Computed values

crystal  symmetry  system  method  remark  ΔEf [eV]
VNbCSn  P-3m1, trigonal  neutral C vacancy defect (Va_C) (next to 6 V), pure-element reservoirs, 32-atom supercell  PET-OMat-S (machine-learned potential)  -  2.3
Mg2Cd3HgTe6  P-4m2  neutral Mg interstitial, 24-atom cell, from the pure elements  rev-vdW-DF2  doubtful: it includes the strain energy of another functional's geometry  -0.2
Sr5Cu3  Fmmm, orthorhombic  neutral Cu vacancy defect (VCu) (9-fold site), Cu-rich limit, 32-atom supercell  GGA-PBEsol  doubtful: it relaxed to a cell whose proportions differ from the given one's by over 8%  0.5
Hf3CrAl3Ge2  P31m  neutral Hf interstitial, 27-atom cell, from the pure elements  GGA-PBEsol  -  3.8